Simulation summary

compound & symmetry & system & functional & remark & result \\
\hline
HfTaC$_2$ & R$\bar{3}$m & Ag in an interstitial position (Ag$_{\mathrm{i}}$) & r²SCAN & with one C atom pushed out of its site & change in cell volume induced by one extra silver atom 24.2 Å^3 \\
AgIn$_3$P$_2$Te$_2$ & P$\bar{4}$m2 & Ag self-interstitial (Ag$_{\mathrm{i}}$) & r²SCAN+rVV10 & - & change in cell volume induced by one extra silver atom 17.6 Å^3; Ag-induced change in net cell magnetic moment (one atom added) 0.00 μ_B \\
Ga$_2$BiP & I$\bar{4}$2d & Ag in an interstitial position (Ag$_{\mathrm{i}}$) & r²SCAN+rVV10 & - & change in cell volume induced by one extra silver atom 24.8 Å^3; Ag-induced change in net cell magnetic moment (one atom added) 0.00 μ_B \\
PbZrO3 & Pbam & interstitial Ag & r²SCAN & - & change in cell volume induced by one extra silver atom 31.6 Å^3; Ag-induced change in net cell magnetic moment (one atom added) 0.00 μ_B \\
ZnIn$_2$GeN$_4$ & I$\bar{4}$2m & Ag in an interstitial position (Ag$_{\mathrm{i}}$) & r²SCAN & - & change in cell volume induced by one extra silver atom 25.8 Å^3; Ag-induced change in net cell magnetic moment (one atom added) 0.00 μ_B \\
beta-PtO2 & Pnnm & interstitial Ag & r²SCAN & - & change in cell volume induced by one extra silver atom 20.3 Å^3; Ag-induced change in net cell magnetic moment (one atom added) 0.00 μ_B \\
MgCd$_2$Se$_2$S & Cmc2$_1$ & Ag in an interstitial position (Ag$_{\mathrm{i}}$) & r²SCAN+rVV10 & - & change in cell volume induced by one extra silver atom 17.2 Å^3; Ag-induced change in net cell magnetic moment (one atom added) 0.00 μ_B \\